The Al-La pair (Al_Zr–La_Hf) in HZO (space group Pc, No. 7) (an ordered alloy) was studied in PBE0 (remark: the host may rearrange around Al_Zr–La_Hf(+1); the host may rearrange around Al_Zr–La_Hf(0)), where its (+/0) donor level above the valence band equals 0.97 eV.

Cl replacing O (Cl_O) in B1 O8 P1 Pb4 (space group P2₁/c, No. 14) (site 4e at 0.21 0.72 0.16) was studied in r2SCAN with HSE06 band edges (remark: further charges may be stable), where its ZPL (h⁺ capture at q = -1) equals 2.40 eV, its relaxation energy E_rel (hole capture, initial charge -1) equals 0.72 eV, its average vibrational quantum for hole capture by a center of charge -1 equals 38 meV, its classical barrier for nonradiative hole capture in charge state -1 equals 0.99 eV, its Eem (radiative h⁺ capture, initial charge -1) equals 1.69 eV and its PL band width W(300 K) for hole capture by the -1 state equals 0.49 eV.

Within r2SCAN+U+rVV10, the Mn(H₂PO₄)₂·2H₂O(111̄) surface (space group P2₁/c, No. 14) (H-terminated, with half a plane of O, O, H, P, H, H₂O, O, half a plane of O, H, H, O, O and O beneath) is found to have a sphere-integrated magnetisation of the outermost manganese atoms of 4.21 Bohr magnetons.

the Ag5 Ba2 S6 Y1(311̄) surface (space group C2/m, No. 12) (S-terminated, with Ag beneath, from the bulk band edges) was studied in r²SCAN, where its EA equals 3.1 eV.

Within HSE, the fergusonite gadolinium niobate(111̄) surface (O-terminated, with Gd beneath, from the bulk band edges) is found to have an EA of 1.3 eV.

Within r²SCAN, the yttrium pentaphosphate(111̄) surface (space group C2/c, No. 15) (O-terminated, with half a plane of O, 2 O and PO beneath, from the bulk band edges) is found to have an ionization energy of 9.5 eV.

Within r2SCAN+U on a learned potential's paths, Ba vacancy diffusion in Ba1 Ni1 O2 (space group Cmcm, No. 63) (ion charge: 2, path: the easiest) is found to have a migration barrier Em of 1.64 eV.

Within r²SCAN, the (11-20) surface of ZrRhGa (space group P-62m) (ending in 2 Ga over 3 Rh) is found to have an E_vac − EF of 4.3 eV.